Simulation summary

formula, space group, system, theory, remark, result
TiCoSi, P-62m, -, HSE12, -, density of electronic states g(E) within roughly 0.4 eV on either side of the Fermi level 0.277 states/eV per atom
Y2RuCo, Fm-3m, "(110) surface, 14.1 Å film", DFT (LDA), doubtful: it includes the strain energy of another functional's geometry, surface energy per unit area 1.74 J/m²